r2SCAN run on rhombohedral Ti₂Cr₃Fe in R3̄m, rhombohedral finished: Curie Weiss temperature = 73 K
r2SCAN run on cubic Cu₆CrO₈ in Fm3̄m, cubic finished: Curie Weiss temperature = -150 K